Calculated properties

Calculations on La2CaAs3 (space group P-3m1, #164) with r²SCAN+rVV10 yield an average QTAIM atomic volume of Ca of 14.6 Å3, an average QTAIM atomic volume of La of 22.9 Å3 and an average QTAIM atomic volume of As of 37.1 Å3.

With r2SCAN meta-GGA, we obtain for IrAgF6 (space group R-3, #148) an average QTAIM atomic volume of Ag of 18.3 Å3, an average QTAIM atomic volume of Ir of 11.2 Å3 and an average QTAIM atomic volume of F of 14.4 Å3.

Calculations on 2H-NbLiSe2 with r2SCAN meta-GGA yield an average QTAIM atomic volume of Li of 3.6 Å3, an average QTAIM atomic volume of Nb of 14.9 Å3 and an average QTAIM atomic volume of Se of 27.2 Å3.

Calculations on NiCrP (space group P-62m, #189) with r2SCAN meta-GGA yield an average QTAIM atomic volume of Cr of 9.8 Å3, an average QTAIM atomic volume of Ni of 10.8 Å3 and an average QTAIM atomic volume of P of 15.2 Å3.

Calculations on Rb3Np3SnS8 (space group R-3m) with r²SCAN+rVV10 yield an average QTAIM atomic volume of Rb of 28.4 Å3, an average QTAIM atomic volume of Np of 20.7 Å3, an average QTAIM atomic volume of Sn of 18.2 Å3 and an average QTAIM atomic volume of S of 32.7 Å3.

Calculations on CdBa2O2Br2 (space group C2/m, #12) with r²SCAN+rVV10 yield an average QTAIM atomic volume of Ba of 26.2 Å3, an average QTAIM atomic volume of Cd of 19.0 Å3, an average QTAIM atomic volume of O of 16.2 Å3 and an average QTAIM atomic volume of Br of 37.2 Å3.

With r2SCAN meta-GGA, we obtain for SrIrO4 (space group Pbcm) an average QTAIM atomic volume of Sr of 15.6 Å3, an average QTAIM atomic volume of Ir of 10.9 Å3 and an average QTAIM atomic volume of O of 12.2 Å3.

Calculations on InZnMg5 (space group P4/mmm, #123) with r2SCAN meta-GGA yield an average QTAIM atomic volume of Mg of 11.7 Å3, an average QTAIM atomic volume of Zn of 45.6 Å3 and an average QTAIM atomic volume of In of 50.9 Å3.

Calculations on Pt3Rh2Sc4 (space group C2/m, #12) with r2SCAN meta-GGA yield an average QTAIM atomic volume of Sc of 10.0 Å3, an average QTAIM atomic volume of Rh of 20.8 Å3 and an average QTAIM atomic volume of Pt of 23.4 Å3.

Calculations on Ba2PbSi2O6(SO4) (space group Pnma) with r2SCAN meta-GGA yield an average QTAIM atomic volume of Ba of 24.3 Å3, an average QTAIM atomic volume of Pb of 27.1 Å3, an average QTAIM atomic volume of Si of 2.8 Å3, an average QTAIM atomic volume of S of 3.5 Å3 and an average QTAIM atomic volume of O of 16.0 Å3.

With r²SCAN+rVV10, we obtain for C14H6N2O4 (space group P-1, #2) an average QTAIM atomic volume of C of 8.4 Å3, an average QTAIM atomic volume of H of 4.8 Å3, an average QTAIM atomic volume of O of 18.0 Å3 and an average QTAIM atomic volume of N of 14.0 Å3.

Calculations on μ-Ni6Nb7 with r2SCAN meta-GGA yield an average QTAIM atomic volume of Nb of 15.2 Å3 and an average QTAIM atomic volume of Ni of 13.2 Å3.

With r2SCAN meta-GGA, we obtain for SnFeLa4 (space group Immm, #71) an average QTAIM atomic volume of La of 28.6 Å3, an average QTAIM atomic volume of Fe of 23.0 Å3 and an average QTAIM atomic volume of Sn of 44.7 Å3.

With r²SCAN+rVV10, we obtain for C19H11Cl2N3O2S (space group P-1, #2) an average QTAIM atomic volume of C of 9.7 Å3, an average QTAIM atomic volume of H of 5.8 Å3, an average QTAIM atomic volume of O of 18.2 Å3, an average QTAIM atomic volume of N of 13.0 Å3, an average QTAIM atomic volume of S of 25.4 Å3 and an average QTAIM atomic volume of Cl of 30.3 Å3.

With r2SCAN meta-GGA, we obtain for GaNi6V3 (space group P21/m, #11) an average QTAIM atomic volume of V of 9.9 Å3, an average QTAIM atomic volume of Ni of 12.2 Å3 and an average QTAIM atomic volume of Ga of 11.6 Å3.

Calculations on Sc2Ni3Cu (space group P63/mmc) with r2SCAN meta-GGA yield an average QTAIM atomic volume of Sc of 10.9 Å3, an average QTAIM atomic volume of Ni of 15.3 Å3 and an average QTAIM atomic volume of Cu of 14.5 Å3.